Calculated properties

According to PBEsol, a neutral vacant La site (VLa) in LaAgSi2 (space group Cmcm, orthorhombic) has a vacancy-induced change in total magnetic moment of 0.00 μ_B.
According to r2SCAN+rVV10, a neutral vacant Se site (VSe) in FeTeSe (space group P213, cubic) has a vacancy-induced change in total magnetic moment of 2 μ_B.
At the r2SCAN+rVV10 level, a neutral vacant Te site (VTe) in Bi3SbTe6 (space group R-3m, rhombohedral) shows a vacancy-induced change in total magnetic moment of 0.00 μ_B.
At the r²SCAN level, a neutral Ga vacancy in Au2Ga2Sb (space group P63/mmc) shows a vacancy-induced change in total magnetic moment of 0.00 μ_B.
According to r²SCAN, a neutral N vacancy in SrTiN2 (space group P4/nmm) has a vacancy-induced change in total magnetic moment of 0.00 μ_B.
At the r2SCAN+rVV10 level, a neutral vacant In site (VIn) in InAsSe (space group P21/m, monoclinic) shows a vacancy-induced change in total magnetic moment of 0.71 μ_B.
At the r²SCAN level, a neutral Ga vacancy in La2Rh3Ga9 (space group C2/c) shows a vacancy-induced change in total magnetic moment of 0.00 μ_B.
At the r²SCAN level, a neutral vacant Pt site (VPt) in Pt2Si2Sb (space group P63/mmc, hexagonal) shows a vacancy-induced change in total magnetic moment of 0.00 μ_B.
According to r²SCAN, a neutral vacant O site (VO) in CaCu6O8 (space group Fm-3m, cubic) has a vacancy-induced change in total magnetic moment of -3.39 μ_B.
At the r²SCAN level, a neutral vacant N site (VN) in Mg2NbN3 (space group P21/c, monoclinic) shows a vacancy-induced change in total magnetic moment of 0.00 μ_B.
At the HSE06 level, a neutral Se vacancy in KAgSe (space group P4/nmm) shows a vacancy-induced change in total magnetic moment of 0.00 μ_B.
According to r²SCAN, a neutral vacant Fe site (VFe) in Fe13Si2 (space group P-1, triclinic) has a vacancy-induced change in total magnetic moment of -1.33 μ_B.
According to r²SCAN, a neutral vacant O site (VO) in ZnRu4O10 (space group P42/mnm, tetragonal) has a vacancy-induced change in total magnetic moment of 0.47 μ_B.
According to r²SCAN, a neutral Ga vacancy in Y2GaTe (space group Cmcm) has a vacancy-induced change in total magnetic moment of 1.56 μ_B.
At the r²SCAN level, a neutral vacant N site (VN) in ZnGa2GeN4 (space group I-42m, tetragonal) shows a vacancy-induced change in total magnetic moment of 1 μ_B.
At the r²SCAN level, a neutral vacant In site (VIn) in InSiS3 (space group P-31m, trigonal) shows a vacancy-induced change in total magnetic moment of 1 μ_B.
According to r²SCAN, a neutral vacant O site (VO) in Ba2ScIrO6 (space group Fm-3m, cubic) has a vacancy-induced change in total magnetic moment of 0.00 μ_B.
According to r2SCAN+U, a neutral vacant O site (VO) in Fe2GeO5 (space group P-1, triclinic) has a vacancy-induced change in total magnetic moment of 0.00 μ_B.
At the r2SCAN+rVV10 level, a neutral vacant Ga site (VGa) in BaGa2GeSe6 (BGGSe) (space group P1, triclinic) shows a vacancy-induced change in total magnetic moment of 1 μ_B.
At the r2SCAN+rVV10 level, a neutral Cd vacancy in Mg3CdSe4 (space group I-42m) shows a vacancy-induced change in total magnetic moment of 2 μ_B.
According to r2SCAN+U, a neutral O vacancy in MgFe2O(AsO4)2 (space group Pnma) has a vacancy-induced change in total magnetic moment of 0.00 μ_B.
According to r²SCAN, a neutral vacant N site (VN) in Mg3N2 (magnesium nitride) (space group Ia-3, cubic) (remark: unsure) has a vacancy-induced change in total magnetic moment of 0.00 μ_B.
According to r²SCAN, a neutral vacant Mg site (VMg) in zinc-blende magnesium sulfide has a vacancy-induced change in total magnetic moment of 2 μ_B.
At the r2SCAN+rVV10 level, a neutral vacant Se site (VSe) in CsAsSe3 (space group P21, monoclinic) shows a vacancy-induced change in total magnetic moment of 0.00 μ_B.